compound & space group & functional & μ$_{spin}$(Ir) [μ_B] \\
\hline
post-perovskite CaIrO$_{3}$ & - & PBE & 0.34 \\
IrO$_{2}$ & P4$_{2}$/mnm & rVV10 & 0.00 \\
B2 ZrIr & - & r2SCANh & 0.38 \\